First-principles data

[HSE06-D3(BJ)//r²SCAN+rVV10] non-crystalline HfO2 with 6.7 surface OH groups per square nanometer, reaction SiMe3(NHSiMe3) → SiMe3* + NHSiMe3* (SiMe3(NHSiMe3) = hexamethyldisilazane), supercell area of 1.19 nm² (remark: r2SCAN+rVV10 missed its lab check on barriers; one patch of a glass that a learned potential made): ΔE‡ (from the adsorbed state) = 1.23 eV, ΔE‡ relative to the separated reactants = -0.10 eV
[PBEsol on HSE06 geometries] Si, pair made of an O interstitial and a H interstitial (O(i)–H(i)), charge 0, spin 1/2, about Cs symmetry, nucleus: Si with 4 Si at 2.35 to 2.36 Å, 5.68 Å from the atom with the most spin, mean of 2 alike (remark: this charge is never the stable one; probably depends on the cell's size; the isotropic part lacks core polarization): Fermi-contact hyperfine coupling a for silicon-29 = -32.0 MHz, ²⁹Si anisotropic hyperfine parameter b (with A∥ = a + 2b) = -1.07 MHz
[scalar-relativistic r²SCAN] isolated neutral Mg–Au atom pair, classical trajectories on the repulsive branch of the lowest potential curve found, at the stated c.m. energy (remark: not checked against measurements): σm at 100 eV = 3.93 Å², σm at 300 eV = 2.38 Å², σm at 1000 eV = 1.23 Å², σm at 3000 eV = 0.616 Å²
[CCSD(T)//ωB97X-D3(BJ)] SiCl2 + F⁻ channel of DEA to gaseous SiFCl2 (remark: not checked against measurements): thermochemical threshold at 0 K = 1.28 eV
[PBEsol ΔSCF on HSE06 geometries] SiO2 on the polar faces of GaN, N atom (bonded to 4 Ga at 1.94 to 2.05 Å; 2.0 Å from the defect's centre; 1.2 Å into the GaN from the interface at the Ga face (0001) of GaN) at a Ga dangling bond (backed by three N) (charge 0; spin moment 1 μB; 0.6 Å into the GaN from the interface at the Ga face (0001) of GaN) in a stack (remark: atoms' shifts narrowly missed their lab check; one small model of the interface): N 1s core-level shift in the initial-state approximation, relative to the average for atoms inside the GaN in the absence of the defect = 0.34 eV, N 1s CLS, final-state term (zero at the mean line inside defect-free GaN) = -0.24 eV
[r²SCAN] Ti [P63/mmc], fully relaxed (0001)[1-100] shear deformation (remark: in r2SCAN the structure is unstable, or nearly so, even before it's strained; sensitive to the electronic smearing): Cauchy shear stress τ under 1.4% shear deformation = 0.74 GPa, Cauchy shear stress τ under 3.5% shear deformation = 1.82 GPa, Cauchy shear stress τ under 7% shear deformation = 3.49 GPa, Cauchy shear stress τ under 10.5% shear deformation = 4.83 GPa, Cauchy shear stress τ under 14% shear deformation = 5.79 GPa, Cauchy shear stress τ under 17.5% shear deformation = 6.36 GPa
[HISS] peroxide center from intrinsic hole trapping (q = +2) in amorphous indium-gallium-zinc oxide with a metal atom ratio of 2:3:1, in the few-Å vicinity of a VBM O atom, initially threefold coordinated (Zn 1.92 Å, Zn 1.94 Å, In 2.02 Å) (remark: a learned potential made the glass; not checked against measurements, and a related check on crystals missed; one site in one model): E_CBM - E(2+/0) = 2.39 eV, E(2+/0) - E_VBM = 1.39 eV
[r²SCAN] amorphous oxide of In and Ga in the atomic ratio 3:1, O atom (bonded to 3 In; 3.22 Å from the defect) at interstitial H (charge -1; as H on metal; nearest metals In at 1.9 Å, In at 2.0 Å, In at 3.2 Å, In at 3.4 Å and In at 3.5 Å) (remark: not checked against measurements; a learned potential made the glass; usually not the lowest form at this charge; without the cell's charged background, about 0.2 eV higher per unit of positive charge; with the core hole its sign may differ): O 1s binding energy shift in the initial-state approximation, relative to the O mean in the pristine film = -0.38 eV, O 1s binding energy shift without final-state effects, relative to the same atom in the absence of the defect = -0.10 eV
[HSE] theta-Al2O3, pair made of a H interstitial and an Al vacancy defect (H(i)–Vac(Al)), most stable geometry for each charge state (remark: not checked against measurements): defect relaxation volume in charge state -1 at EF = E_VBM = -2.6 Å³, relaxation volume ΔV_rel of the -1 charge state, Fermi energy at the conduction band edge = -9.9 Å³
[r²SCAN ΔSCF] non-crystalline HfO2 confined between the (001) faces of two TiN electrodes, O atom (bonded to 3 Hf at 2.15 to 2.21 Å and 1 Ti at 2.21 Å; 2.2 Å into the amorphous HfO2 from the electrode's outer plane) in a stack (remark: atoms' shifts narrowly missed their lab check; one small model of the interface; the stack has a lower, rebuilt form; the shift's zero is unsure by a few tenths of an eV): O 1s CLS vs. mean BE in a-HfO2 at 3–5.5 Å from the metal = 0.10 eV
[r²SCAN] N2 interstitial in amorphous InGaZnO4 with a low mass density of 5.24 g cm⁻³, EF at the CBM, relative to N2 gas (remark: a learned potential made the glass; not checked against measurements; without dispersion): σ(E_f) across void-adjacent sites for q = 0 = 0.11 eV
[LDA on r²SCAN+rVV10 geometries] w-GaN with a 180° domain wall on (11-20), a-plane (armchair) inversion domain boundary, -2% basal-plane biaxial strain (remark: not checked against measurements): σDW = 459 mJ/m², ΔE‡ for a one-step displacement of the whole domain wall, per wall area = 382.9 mJ/m²
[harmonic transition-state theory on rev-vdW-DF2] splitting of adsorbed MoO2Cl2 into adsorbed MoO2Cl and one Cl adatom on the Si-terminated (112) face of tetragonal MoSi2 precovered with chlorine at an areal density of 4.8 atoms/nm², A = 1.24 nm² (remark: this method missed its lab check on clean surfaces' barriers; the surface itself rearranges; the layer rearranges into a higher form than its reference, and a lower one may exist; may be too fast, as any rise to the separated fragments isn't counted): log10(kf/s⁻¹) at 200 °C = 10.9, log10(kf/s⁻¹) at 300 °C = 11.2, log10(kf/s⁻¹) at 400 °C = 11.4, log10 of the unblocked reaction probability per gas-surface encounter at 300 °C (no blocking by the layer) = 0.0
[ωB97M-V/SMD//B3LYP-D4] the aqueous cleavage of the Si-O bond of SiF2-O in the ring SiF2O(SiH2O)3 (a cluster model of SiO2) by HF2⁻, 3 further explicit waters, etchant at 1 mol/L, associative path (remark: this method missed its lab check; in ωB97M-V/SMD it lies below a neighboring minimum, so is no barrier from that side): Gibbs free energy of TS3 (H transfer) relative to the separated reactants at 25 °C = -17.7 kJ/mol
[r²SCAN] non-crystalline In–Ga–Zn oxide with [In]:[Ga]:[Zn] = 4:2:3, O atom (bonded to 3 In and 1 Zn; 3.58 Å from the defect) at interstitial H (charge -1; as a hydroxyl; nearest metals In at 2.6 Å, In at 2.8 Å, Zn at 2.8 Å, In at 2.9 Å and Zn at 3.0 Å) (remark: not checked against measurements; a learned potential made the glass; it may ionize in a larger cell; metals trap two of the electrons, and in HSE06 such forms are almost never as stable as charge +1; without the cell's charged background, about 0.2 eV higher per unit of positive charge; with the core hole its sign may differ): O 1s binding energy shift in the initial-state approximation, relative to the O mean in the pristine film = 0.20 eV, O 1s binding energy shift without final-state effects, relative to the same atom in the absence of the defect = 0.13 eV
[harmonic transition-state theory on RPBE//rev-vdW-DF2] surface step CH2CC* + O* → CHCC* + OH* on the (321) face of molybdenum: log10 k_fwd (s⁻¹ per site, unit coverages) at 200 °C = -1.9, log10 k_fwd (s⁻¹ per site, unit coverages) at 300 °C = 0.7, log10 k_fwd (s⁻¹ per site, unit coverages) at 400 °C = 2.5, log10 of the reverse rate constant in s⁻¹ at 300 °C, per site at unit coverages = 1.9